DFT results

formula, symmetry, system, method, remark, result
Hf2TiTe6, C2/m, -, rVV10, without LO-TO splitting, maximum zone-center phonon frequency (no LO-TO splitting) 220 cm⁻¹
NiAs-type palladium monotelluride, -, "(11-20) face, film 12.5 angstroms in thickness", LDA, -, electron work function 4.97 eV